Calculations on the (110) surface of TiPdNiAl [F-43m] (8.5 Å film) with r2SCAN yield an average distance from each atom to its closest neighbor of 2.518 angstrom, a distance between the top and bottom atomic planes of the slab of 6.466 angstrom and a min. internuclear distance of 2.417 angstrom.

Calculations on the (010) surface of Cs2SrZn2Se4 [C2/m] (8.4 Å film) with HSE06 yield an average distance from each atom to its closest neighbor of 2.706 angstrom, a distance between the top and bottom atomic planes of the slab of 6.859 angstrom and a min. internuclear distance of 2.277 angstrom.